Simulation summary

Task: estimate the PBEsol result for trigonal MgCd₂S₃ [P-3m1] (-1.5% equibiaxial strain in (0001), other strain components zero).
Answer: ΔE vs. the undeformed cell 5.821 meV atom⁻¹ and mean in-plane stress (negative in compression) -3.065 GPa

Q: What does CHGNet 0.3.0 (machine-learned potential) give for foordite (SnNb₂O₆) (-4.5% equibiaxial strain in (001), other strain components zero)?
A: The ΔE vs. the undeformed cell is 36.07 meV atom⁻¹ and the mean in-plane stress (negative in compression) is -10.52 GPa.

Q: What does r2SCAN give for tetragonal BeZnGe₂As₄ [I-4] (uniaxial [110] strain of +0.5%)?
A: The ΔE vs. the undeformed cell is 0.209 meV atom⁻¹ and the uniaxial stress (tension positive) is 0.632 GPa.

Task: estimate the PET-MAD-S 1.6 (machine-learned potential) result for tetragonal BaNiPF [P4/nmm] ((001)-plane biaxial strain: -0.8%).
Answer: ΔE vs. the undeformed cell 0.794 meV atom⁻¹ and mean in-plane stress (negative in compression) -0.856 GPa

Q: What does PBEsol give for orthorhombic CsRbNa₂Ti₂O₆ [Amm2] (+3.6% [100] uniaxial strain, lateral dimensions fixed)?
A: The ΔE vs. the undeformed cell is 12.48 meV atom⁻¹ and the uniaxial stress (tension positive) is 7.106 GPa.

Task: estimate the LDA result for PbSe2 [I4/mcm] (+1.5% biaxial strain in the (001) plane).
Answer: ΔE vs. the undeformed cell 3.237 meV atom⁻¹ and mean in-plane stress (negative in compression) 1.374 GPa

Q: What does PBEsol give for orthorhombic ordered Ge₀.₂₅Si₀.₇₅ [Cmcm] ((001)-plane biaxial strain: -2.25%)?
A: The ΔE vs. the undeformed cell is 13.04 meV atom⁻¹ and the mean in-plane stress (negative in compression) is -4.575 GPa.

Task: estimate the r2SCAN result for monoclinic Pb₃Sn₃Se₂Te₄ [C2/m] ((010)-plane biaxial strain: +1.5%).
Answer: ΔE vs. the undeformed cell 3.121 meV atom⁻¹ and mean in-plane stress (negative in compression) 1.003 GPa